Calculated properties

| Compound | Case | Functional | Germanium–bromine distance (centre to ligand) [angstrom] | Smallest angle subtended at germanium by two bonded bromine atoms [°] | Widest Br–Ge–Br angle [°] |
|---|---|---|---|---|---|
| gaseous GeBr3⁻ | singlet, anion of: tribromogermyl radical | ωB97X-D3(BJ) | 2.444 | 97 | 98 |